First-principles data

compound  system  theory  remark  stable charge with the Fermi level at the VBM of β-Ga2O3 [e]  stable charge with the Fermi level at the CBM of β-Ga2O3 [e]
interstitial H near the interface of amorphous Al2O3 on β-Ga2O3(-201)  0.0 Å into the β-Ga2O3 from interface 2, bonded to 1 O at charge +1, bonded to 1 Ga at charge -1  HISS  one site in one model; shallow levels aren't counted; its depth differs with its charge  1  -1